Calculated properties

DFT (PBEsol) run on a single Mn adatom on Rh(111) under 1.5% of biaxial tension finished: dTS(ad–Rh), shortest, lowest-barrier hop = 2.37 Å, transition-state height above the clean surface's topmost atom, for the lowest-barrier hop = 1.88 Å, Bader charge at the transition state of the lowest-barrier hop = 0.62 e, abs(μ_spin) on the adatom (Hirshfeld, easiest-hop saddle) = 4.22 μB
HSE06-D3(BJ)//r2SCAN+rVV10 run on Ge(111) terminated with one H per outermost Ge atom, etch step (*Ge)GeH2F + H(g) → *Ge• + GeH3F(g) (H• breaking the last Ge-Ge back bond), cell area 1.25 nm² (remark: this method missed its lab check on barriers; semilocal DFT tends to lower or remove radicals' barriers) finished: intrinsic activation energy (relative to the adsorbed reactant) = 0.18 eV, transition state energy with respect to the separated reactants = 0.17 eV, reverse barrier from the adsorbed products = 1.30 eV, effective activation energy Ea,eff (largest uphill climb from any state to a later one, desorption included) = 0.30 eV
LC-ωPBE run on gallium dangling bond back-bonded to three nitrogen atoms near the interface of SiO2 on polar Al0.25Ga0.75N faces, 0.6 Å into the Al0.25Ga0.75N from interface 1, the metal face, (0001), of Al0.25Ga0.75N against SiO2, total charge 0, reaction: among the atoms of Ga• + HCl, a step that breaks Ga-Cl, Ga-H, Ga-O and Cl-H and forms Al-Cl and O-H (remark: one path at one site in one model; not checked against measurements) finished: energy of reaction (final minus initial state) = -0.89 eV
r2SCAN+rVV10 run on fully passivated Si(100)-2×1 with one NH2 on each dimer atom along one side of the row and one H on each along the other, band of the bend of SiH bonded to three Si (2 modes per cell) at the reacting site after the step N-H* + Hf(NEtMe)4 → N-Hf(NEtMe)3* + HNEtMe, simulation cell of 1.2 nm² (remark: the product may have lower forms) finished: harmonic vibrational frequency of the band's lowest mode = 600 cm-1, upper end of the band's harmonic frequency range = 619 cm-1
PBEsol on HSE06 geometries run on baddeleyite-type HfO2, O-site C complexed with Hf-site Zr, charge +3, spin 1/2, on the O site with 3 Hf at a mean 2.08 Å, about C1 symmetry, nucleus: Hf with 6 O at 2.03 to 2.28 Å and 1 C at 2.45 Å, 2.45 Å from the atom with the most spin (remark: the isotropic part lacks core polarization) finished: isotropic hyperfine coupling constant of ¹⁷⁷Hf = 60.2 MHz, ¹⁷⁷Hf dipolar HFC A_dip (A∥ = A_iso + 2A_dip) = 6.90 MHz
r2SCAN meta-GGA run on amorphous InGaZnO4 (a-InGaZnO4), In atom (bonded to 5 O; 2.91 Å from the defect) at an O vacancy holding one H (charge -1; as H on metal; the missing O was bonded to 3 In; nearest metals In at 1.7 Å, In at 1.8 Å, In at 2.2 Å, Zn at 3.1 Å and In at 3.2 Å) (remark: such values missed their lab check, which had only other elements; a learned potential made the glass; it may ionize in a larger cell; metals trap two of the electrons, and in HSE06 such forms are almost never as stable as charge +1) finished: ¹¹⁵In quadrupolar coupling constant C_Q = -227 MHz, electric field gradient asymmetry parameter = 0.82
RPBE//rev-vdW-DF2 run on reaction MoH2Cp2* + H* → MoHCp2* + H2* on Mo/Si-terminated tetragonal MoSi2(110) (remark: this method puts whole depositions too far uphill) finished: ΔE_rxn (species adsorbed separately) = 0.11 eV
rev-vdW-DF2 run on adsorbed AlCp(CH3CH(CH2)CH3)2 on the Al–Ru-terminated (110) surface of RuAl (remark: an adsorbate's ring lies on the surface, and has nearly left its metal) finished: max. C-C bond length (adsorbate) = 1.54 Å
r2SCAN+rVV10 with HSE06 band edges run on galena (PbS) (Fm-3m), Rh on Pb's site (remark: spin-orbit coupling matters here, and is left out; less sure for a partly filled d or f shell; this method missed its lab check) finished: (0/+1) thermodynamic transition level above the valence band edge = 0.61 eV, (0/+1) thermodynamic transition level below the conduction band edge = 0.20 eV
CCSD(T)//ωB97X-D3(BJ) run on Cl⁺ fragment ion production via e⁻ + TiCl4(AsH3) → TiCl3(AsH3) + Cl⁺ + 2e⁻ in the gas phase (remark: not checked against measurements; some of this molecule's thresholds have a large triples correction) finished: 0 K thermochemical limit for the reaction = 16.34 eV
r2SCAN with HSE06 band edges run on rhombohedral ordered PbZr0.5Ti0.5O3 (#160), Au at an interstitial site, best-case growth conditions for incorporation, μ_Au = 0 eV with the elemental standard state as zero (remark: a lower state may be missing; an unsure finite-size correction; not checked against measurements) finished: formation energy E_f of the defect with charge +5 for a Fermi level at the top of the valence band = -2.40 eV
PBEsol ΔSCF on r2SCAN geometries run on (001)-oriented monoclinic HfO2 between (001)-oriented Ti3AlC electrodes, O atom (bonded to 2 Hf at 2.02 to 2.05 Å and 1 Y at 2.27 Å; bonded to the added Y; 4.8 Å into the monoclinic HfO2(001) from the electrode's outer plane) at Y on Hf's site (2.9 Å into the monoclinic HfO2(001) from the electrode's outer plane) in a stack (remark: atoms' shifts narrowly missed their lab check; one small model of the interface; the stack's own moments are left out; the oxide's binding energies are probably too high) finished: O 1s BE (vs. EF, calibrated to one measured line) = 531.23 eV